DFT results

| compound | symmetry | system | functional | remark | Na binding energy (one added atom) [eV] | single-Na insertion potential [V] |
|---|---|---|---|---|---|---|
| γ-Ca₂O₄Si | Pnma, No. 62 | interstitial Na | r2SCAN meta-GGA | may include the filling of a band | -2.48 | -2.48 |